Computed values

At the r2SCAN level, Mg₄SnSi (space group R-3m) shows an ab-plane hole mass of 0.23 m_0 and a hole eff. mass (c direction) of 1.0 m_0.